At the OFR2 level, a palladium atom occupying a platinum lattice site in SnPt₃Ca₂ (R3̄m, rhombohedral) (sublattice concentration 1/12) shows a D(E) averaged from about 0.4 eV below to about 0.4 eV above EF of 0.435 states/eV per atom.